Computed values

## MnMg₅O₆ [#12]
r2SCAN+U results
average Bader volume per Mg atom: 4.5 Å^3
average Bader volume per Mn atom: 9.2 Å^3
average Bader volume per O atom: 13.9 Å^3

## Na8TiP4 [Fd-3m]
r2SCAN meta-GGA results
average Bader volume per Na atom: 10.9 Å^3
average Bader volume per Ti atom: 11.1 Å^3
average Bader volume per P atom: 50.1 Å^3